Calculated properties

1. orthorhombic Pb₂BiInS₅ [No. 36]: PBEsol (remark: doubtful) electron effective mass m* 0.24 mₑ
2. trigonal PbMnCdF₆ [No. 149]: rSCAN electron effective mass m* 0.66 mₑ
3. triclinic ZnInGaSe₃Te [No. 1], uniaxial ε_[100] = +2.4%, ε⊥ = 0: PBEsol electron effective mass m* 0.12 mₑ
4. monoclinic BaAuN [No. 15]: r²SCAN (remark: doubtful: the gap is so narrow that the bands may be inverted) electron effective mass m* 0.17 mₑ
5. trigonal Be₃Zn₃SeTe₅ [No. 156]: HSEsol electron effective mass m* 0.21 mₑ
6. tetragonal SrInAlS₄ [No. 125], at the lattice parameters of SrGaAlS₄: r²SCAN electron effective mass m* 0.31 mₑ
7. LiCrS2 [C2/m]: optB88-vdW (remark: doubtful) electron effective mass m* 0.71 mₑ
8. tetragonal NaAu₃ZrTe₄ [No. 111], (100) biaxial strain, ε∥ = -3.6%, ε⊥ = 0: PBEsol (remark: doubtful) electron effective mass m* 0.60 mₑ
9. orthorhombic Sr₂Ta₂O₇ [No. 36], uniaxially strained by +1.5% along [010]: TASK electron effective mass m* 0.78 mₑ
10. triclinic C₅₆H₆₂Ge₂ [No. 2]: r2SCAN+D3(BJ) electron effective mass m* 2.13 mₑ
11. InGaB2N4 [I-42m]: r²SCAN electron effective mass m* 0.28 mₑ
12. triclinic C₈H₆N₂O₂S₄ [No. 2], pressure: 1 GPa: rVV10 electron effective mass m* 0.81 mₑ
13. Sr2YBiO2Te3 [Cm], +1.2% biaxial strain in the (001) plane: PBEsol electron effective mass m* 0.62 mₑ
14. orthorhombic WO₃ [No. 60]: HSEsol electron effective mass m* 0.40 mₑ; vs experiment: WO3 (P21/c): electron mass = 0.9 m_e (298 K, approximate value)
15. monoclinic C₂₈H₃₂HgO₉ [No. 5]: LDA electron effective mass m* 3.28 mₑ
16. monoclinic Ba₂SnTe₃ [No. 15]: r²SCAN (remark: doubtful) electron effective mass m* 0.31 mₑ